We ran PBEsol on r2SCAN+rVV10 geometries on perovskite BaTiO3 with 1 Zn for Ti and 2 Nb for Ti in 8 formula units (lowest arrangement found, stress-free, space group Cm, pseudocubic axes a ≤ b ≤ c) (remark: not checked against measurements) and found that its average oxygen Born charge along a is -2.97 e, its average Born effective charge of O along the b axis is -2.89 e and its Born effective charge along c averaged over all O ions is -2.89 e.

When an In atom (bonded to 5 O; to 6 O without the defect; 3.78 Å from the defect) at an O vacancy holding one H (charge +1; as H on metal; the missing O was bonded to 3 In and 1 Zn; nearest metals In at 2.1 Å, Zn at 2.4 Å, In at 2.6 Å, In at 2.7 Å and In at 3.0 Å) in amorphous In-Zn oxide (In:Zn = 2:1) is calculated with HSE06 on r2SCAN geometries (remark: such values missed their lab check, which had only other elements; a learned potential made the glass; includes a lasting rearrangement of the glass), the ¹¹⁵In quadrupole coupling C_Q (eQV_zz/h) is 278 MHz.

When Ba on Hf's site next to interstitial F in monoclinic HfO2 in P21/c (charge 0, spin 1/2, about C1 symmetry, nucleus: Hf with 7 O at 2.05 to 2.26 Å, 2.23 Å from the atom with the most spin) is calculated with PBEsol on HSE06 geometries (remark: a lower, rearranged state exists; the isotropic part lacks core polarization), the isotropic component of the ¹⁷⁷Hf hyperfine tensor is -9.64 MHz and the ¹⁷⁷Hf anisotropic hyperfine parameter b (A∥ = a + 2b) is -0.35 MHz.

We ran HSE06 on r2SCAN geometries on Rh interstitial in a-ZrSiO4 (charge state q = +1, arithmetic mean over cells) (remark: not checked against measurements; a learned potential made the glass) and found that its migration barrier over 10 Å from the lowest-energy site is 1.88 eV.

We ran optB86b-vdW on r2SCAN geometries on solute Li atoms in ScAl in Pm-3m, cubic (element-rich limits at μi = μi(pure element) or where a vacancy formation energy reaches zero, other compounds neglected) (remark: the same calculation in r2SCAN missed its lab check; this route is in doubt) and found that its equilibrium activation energy Q for diffusion via Sc vacancies in the Sc-rich limit, measured from its lowest-energy site is 3.69 eV, its equilibrium Ea for Al-vacancy-assisted diffusion from the ground-state site, Sc-rich is 3.20 eV, its equilibrium Ea for Sc-vacancy-assisted diffusion from the ground-state site, Al-rich is 1.84 eV and its equilibrium activation energy Q for diffusion via Al vacancies in the Al-rich limit, measured from its lowest-energy site is 5.16 eV.

When S_{i} in W in Pm-3n, cubic (ground-state configuration, S adjacent to 5 W) is calculated with r2SCAN meta-GGA, the partial charge on sulfur from Bader analysis is -1.26 e and the S Bader volume is 13.0 Å^3.

We ran LDA on r2SCAN+rVV10 geometries on an MFM capacitor at V = 0 (film: Pca21 Hf0.5Zr0.5O2 (001), both electrodes: TaN (111) with Ta termination) (8 cation planes thick, ordered alloy, rock-salt TaN strained to fit the film, abrupt single-domain model, polarization counted from cubic fluorite, with 1/2 O removed and 1/2 N added for each outermost cation at its top interface) (remark: not checked against measurements; an electrode reconstructed; a band edge is near the Fermi level in r2SCAN+rVV10, so carriers may spill into the film; electrons in the film probably pin an interface's barrier; such voltages were far off in lab checks, mostly with the wrong sign) and found that its built-in potential at zero displacement field (top minus bottom electron barrier) is -0.49 V.

We ran r2SCAN+rVV10 on P21/c-phase ZrO2 with 6.25% of the cation sites taken by Al and 3.12% of the anion sites taken by H (σ = 0, single SQS configuration, Zr30Al2O62H2) (remark: not checked against measurements) and found that its E − E_Pca2_1 is -20.6 meV per formula unit.